DFT results

| formula | space group | case | theory | result |
|---|---|---|---|---|
| YMg2In | P4/mmm | - | DFT (r2SCAN) | heat of formation -0.35 eV per atom |
| LiLaTa2O7 | I-4m2 | - | DFT (r2SCAN) | calculated band-gap energy 2.83 eV |
| Rh2PbBi | P-6m2 | - | DFT (r2SCAN) | magnetic moment 0.00 μB per atom |
| WBa₃O₆ | #225 | - | DFT (r2SCAN) | heat of formation -2.83 eV per atom |
| CuAgLu₂Te₄ | #156 | - | r2SCAN+rVV10 | min ω_opt(Γ) 21 cm⁻¹; maximum phonon frequency ω_max 182 cm⁻¹ |
| W₂Ti | #139 | - | DFT (r2SCAN) | density ρ 14.44 g/cc; cohesive energy 6.90 eV per atom; electronic DOS g(E_F) 0.97 per eV per atom |
| InTlCl₂ | #38 | - | a fit to the RPA's screening (on r2SCAN's bands) | reciprocal screening length 1.18 Å⁻¹ |
| Pt₃Ni₃NbSc | #194 | - | DFT (r2SCAN) | volume per atom 14.1 Å³/atom |
| CaFe2Al2 | I4/mmm | - | DFT (r2SCAN) | volume per atom 18.3 Å³/atom |
| MnLi₂Br₆ | #162 | - | r2SCAN+U | highest magnetic moment on any atom 3.99 μB; J_s 0.16 T; modulus of the electron spin polarization P(E_F) 95 %; energy of the lowest non-ferromagnetic order relative to the ferromagnetic state 12 meV per magnetic atom |
| TaHf₂Ge₂ | #127 | element: Ge | PBEsol, harmonic | DFT-PBEsol per-axis ⟨u²⟩^(1/2) of Ge at T = 298 K 0.060 Å |
| MgH₃SCl₃ | #6 | - | hybrid DFT (HSE06) | heat of formation -0.92 eV per atom |